First-principles data

CsCl-type VRu, point defect K_V, 1 in 16; r²SCAN; length of lattice vector a 3.014 Å; ⟨dNN⟩ (dopant site, 8-fold coordination) 2.788 Å; ΔV/V (per-atom volumes) 2.794 %
V2AgO6 (P-1), (110) surface, 9.9 Å film; HSE; net magnetic moment μ 0.11 μB per atom
NaLi7 (Im-3m); mBEEF; electronic density of states near the Fermi level (within about 0.4 eV) 0.407 states/eV per atom
MgTiTa2O8 (C2), neutral point defect V_Ta (6-fold site), 24-atom cell, from the pure elements; HSE (remark: doubtful: it includes the strain energy of another functional's geometry); formation enthalpy 17.32 eV